Computed values

Within r2SCAN+rVV10, Os₃IrGaSi₃ in R3 is found to have a net moment of 0.00 μB per atom.
Within HSEsol, Cs17Pr18AuS36 in Amm2 (remark: 4f moments left out) is found to have a net moment of 0.00 μB per atom.
Within r2SCAN+rVV10, K₃Sr₁₆Sm₅Sb₂S₂₂ in Cm (remark: 4f moments left out) is found to have a net moment of 0.00 μB per atom.
Ru₅Al₇Si in I4mm was studied in DFT-r2SCAN, where its net moment equals 0.00 μB per atom.